Calculated properties

Au4InLaZn (space group I-4m2) was studied in SevenNet-l3i5 (machine-learned potential), where its bulk modulus equals 95 GPa. GaInSe2 (space group R3m) was studied in hybrid DFT (HSE06), where its calculated band gap equals 0.3 eV. Within DFT-PBEsol, copper indium diselenide (space group I-42m) is found to have an energy of formation of -0.3 eV/atom. Experimentally, CuInSe2 (I-42d) has a formation enthalpy of -200 kJ/mol. Within r²SCAN+D3(BJ), CN6O (space group Pnma) (at 2 GPa) is found to have a lowest optical phonon at the zone centre (negative if imaginary) of 36.59 cm⁻¹. Ag3Na3Sb2 (space group R-3m) was studied in MS1, where its calculated band gap equals 0.3 eV. Pt2S2Se4Zr (space group C2/m) was studied in r²SCAN+D3(BJ), where its hole mass (harmonic mean over directions) equals 0.613 m_e. Within DFT-PBEsol, S4Sc4SeTe (space group C2/m) (remark: without LO-TO splitting) is found to have a top optical phonon of 337 cm-1. Within DFT (r2SCAN), stannite-type copper zinc germanium selenide (+1% (001) biaxial strain) is found to have an energy relative to the unstrained cell of 1.083 meV/atom and a mean in-plane stress, positive in tension of 0.790 GPa.